DFT results

compound & system & functional & remark & initial-state Zn 1s binding energy relative to the average for zinc in the defect-free film [eV] & initial-state Zn 1s core-level shift (CLS) from the same atom's binding energy in the pristine structure [eV] \\
\hline
InGaZnO$_4$ with an amorphous structure & Zn atom (with a share of the trapped electrons; neighbours O at 1.96, 2.01 and 2.12 Å; nearest metal Ga at 2.35 Å; 2.63 Å from the defect) at interstitial H (charge -1; as a hydroxyl; nearest metals Zn at 2.3 Å, Zn at 2.5 Å, Ga at 2.6 Å, Zn at 2.6 Å and Ga at 2.7 Å) & r²SCAN & not checked against measurements; a learned potential made the glass; metals trap two of the electrons, and in HSE06 such forms are almost never as stable as charge +1; without the cell's charged background, about 0.2 eV higher per unit of positive charge; with the core hole its sign may differ & 0.73 & 0.67 \\